Computed values

BLYP predicts that Ba2CoCuN2 (Pmmm) has a density of states within about 0.4 eV of the Fermi level of 0.605 states/eV per atom and a largest spin moment on one atom of 1.013 μB. HSE gives Mn$_5$B$_2$ (C2/c) (+3% strain along [010], no Poisson relaxation) (remark: doubtful: the result may owe much to the strain of another method's geometry) a density of states within about 0.4 eV of the Fermi level of 0.308 states/eV per atom, a spin polarisation near the Fermi level of -22.32 % and a largest spin moment on one atom of 3.231 μB. BEEF-vdW predicts that ZrPtNi$_3$Pd (Cc) has a density of states within about 0.4 eV of the Fermi level of 1.038 states/eV per atom. optPBE-vdW predicts that ScTiCu$_4$In$_2$ (P4/mmm) (P4/mmm configuration, 67% heteroatomic pairs) has a density of states within about 0.4 eV of the Fermi level of 0.796 states/eV per atom. GGA-PBEsol predicts that In$_3$Al$_3$N$_5$Sb (P3m1) has a density of states within about 0.4 eV of the Fermi level of 0.112 states/eV per atom. LDA gives Cu$_2$CrSe$_4$ (C2) a density of states within about 0.4 eV of the Fermi level of 0.458 states/eV per atom and a largest spin moment on one atom of 0.001 μB. LDA gives NbMoSe$_4$ (P-3m1) a density of states within about 0.4 eV of the Fermi level of 0.402 states/eV per atom. GGA-PBEsol gives Pd$_3$Ni$_3$Ag$_2$AuSn$_6$ (R3) (+2% biaxial (10-10) strain at constant perpendicular cell length) a density of states within about 0.4 eV of the Fermi level of 0.376 states/eV per atom, an energy relative to the unstrained cell of 11.78 meV/atom and a mean in-plane stress, positive in tension of 5.002 GPa. HSE predicts that La$_5$ScSb$_6$ (C2/m) has a density of states within about 0.4 eV of the Fermi level of 0.103 states/eV per atom. HSE gives FeB-type HfSi a density of states within about 0.4 eV of the Fermi level of 0.203 states/eV per atom. rev-vdW-DF2 predicts that TiVSn$_2$S$_8$ (P2/m) (+1% biaxial strain parallel to (001)) has a density of states within about 0.4 eV of the Fermi level of 0.396 states/eV per atom, a spin polarisation near the Fermi level of 32.75 %, a largest spin moment on one atom of 0.674 μB, an energy relative to the unstrained cell of 0.903 meV/atom and a mean in-plane stress, positive in tension of 0.824 GPa. GGA-PBEsol predicts that PdCo$_2$PtGe$_2$ (Amm2) (P = 4.5 GPa) has a density of states within about 0.4 eV of the Fermi level of 0.748 states/eV per atom and a largest spin moment on one atom of 1.174 μB. PBEsol+D3 predicts that AsSe (Cmc2$_1$) (P = 4.5 GPa) has a density of states within about 0.4 eV of the Fermi level of 0.363 states/eV per atom. N12 predicts that Ba$_5$Ga$_5$Sn (P-6m2) has a density of states within about 0.4 eV of the Fermi level of 0.462 states/eV per atom. rev-vdW-DF2 gives AgSbSe$_2$ (P4mm) a density of states within about 0.4 eV of the Fermi level of 0.281 states/eV per atom. r²SCAN predicts that Ba$_3$Au$_2$Zn$_2$P$_4$ (P-3m1) (-1% biaxial strain parallel to (0001)) has a density of states within about 0.4 eV of the Fermi level of 0.162 states/eV per atom and a mean in-plane stress, positive in tension of -1.331 GPa.